Calculated properties

[harmonic transition-state theory on RPBE//rev-vdW-DF2] loss of one F atom from adsorbed RuOF4 to the Ru(0001) surface, leaving RuOF3* and F*, at a fluorine precoverage of 11.8 atoms per nm², simulation cell of 1.02 nm² in the surface plane (remark: may be too fast, as any rise to the separated fragments isn't counted): log10 γ (reaction probability per gas-phase collision with the surface, no blocking by the layer, 300 °C) = -37.3